Calculated properties

According to r²SCAN, the 99Ru Mössbauer spectrum of Y2FeRu5B2 (space group P4/mbm) has an average isomer shift relative to Ru metal of -0.19 mm/s.

At the r²SCAN level, the 99Ru Mössbauer spectrum of V5MnRu6 (space group Cmmm) shows an average isomer shift relative to Ru metal of 0.04 mm/s.

At the r²SCAN level, the 99Ru Mössbauer parameters of Sc$_{5}$Ru$_{4}$Zn (space group P4/mmm) shows an average isomer shift relative to Ru metal of -0.10 mm/s.

According to r²SCAN, the 99Ru Mössbauer parameters of V$_{5}$MnRu$_{4}$ (space group P4/mmm) has an average isomer shift relative to Ru metal of 0.08 mm/s.

At the r²SCAN level, the 99Ru Mössbauer spectrum of ZrRu5Al4 (space group P4/mmm) shows an average isomer shift relative to Ru metal of -0.35 mm/s.

At the r²SCAN level, the 99Ru Mössbauer parameters of CaLa$_{4}$Ru$_{2}$ (space group P2$_{1}$/m) shows an average isomer shift relative to Ru metal of -0.03 mm/s.

According to r²SCAN, the 99Ru Mössbauer parameters of Hf$_{4}$Ru$_{5}$Sn (space group P4/mmm) has an average isomer shift relative to Ru metal of -0.25 mm/s.

At the r²SCAN level, the 99Ru Mössbauer parameters of Zr$_{4}$Ru$_{5}$Al (space group P4/mmm) shows an average isomer shift relative to Ru metal of -0.14 mm/s.

According to r²SCAN, the 99Ru Mössbauer parameters of Hf$_{5}$Ru$_{4}$Zn (space group P4/mmm) has an average isomer shift relative to Ru metal of -0.07 mm/s.

According to r²SCAN, the 99Ru Mössbauer spectrum of Mo2Ru3Ga (space group P4/mmm) has an average isomer shift relative to Ru metal of -0.13 mm/s.

At the r²SCAN level, the 99Ru Mössbauer parameters of ScRu$_{2}$B$_{3}$ (space group Cmcm) shows an average isomer shift relative to Ru metal of -0.26 mm/s.

According to r²SCAN, the 99Ru Mössbauer parameters of Ru$_{3}$Ir$_{7}$ (space group C2/m) has an average isomer shift relative to Ru metal of -0.17 mm/s.